Simulation summary

AlGeTe [R-3m], neutral Te vacancy by r²SCAN+rVV10 -> ΔM$_{tot}$ per vacancy 0.00 Bohr magnetons
cubic Ni$_{7}$O$_{8}$ [#225], (100) surface plane by HSE06, as a correction to r²SCAN+U+rVV10 -> HSE06 ionisation potential (IP) 6.40 eV, HSE06 electron affinity of the most stable surface 3.92 eV
hexagonal CdNiZr [#189] by DFT-r2SCAN -> formation energy -0.2 eV/atom
monoclinic CdAg$_{2}$SiSe$_{3}$S [#8] by DD-r²SCANH with spin-orbit coupling -> DD-r2SCANH minimum direct gap minus fundamental gap 0.11 eV
GdAg3Br6 [C2, monoclinic] by r²SCAN+rVV10 -> formation energy -1.1 eV/atom
tetragonal Fe$_{2}$LaSi$_{2}$ [#139] by DFT-PBEsol -> shear modulus G 77 GPa, Young's modulus (Y) 192 GPa
orthorhombic BiZr$_{5}$ [#65] by DFT-r2SCAN -> net magnetic moment μ 0.1 μ_B/atom
BiSc7In8Se16 [C2/m], (001) surface by DFT-r2SCAN (remark: may be polar) -> γ$_{surf}$ 0.4 J/m2
VBe16Sn7Ge8As32 [P-4] by r²SCANh -> formation energy -0.2 eV/atom
monoclinic Ca$_{9}$Ba$_{17}$NaO$_{27}$ [#8] by PBE0 -> crystallographic density D$_{x}$ 5.28 g cm⁻³, energy relative to competing phases 109 meV/atom
cubic NpGe$_{3}$ [#221] by DFT-r2SCAN -> formation energy -0.3 eV/atom
Pd2AgAl [I4/mmm] by DFT-r2SCAN -> theoretical bandgap 0.0 eV